Sr2BiNbO6 [Pmm2] was studied in HSE06@PBE, where its calculated min. direct gap equals 3.271 eV.

CoPdSi2 [P4mm] was studied in PET-OMat-S (machine-learned potential), where its ΔE_f equals -0.43 eV/atom.